Calculated properties

Within PBEsol, YAgCs$_{2}$Br$_{6}$ (I4/mmm) is found to have a mean atomic volume of 34 Å3/atom.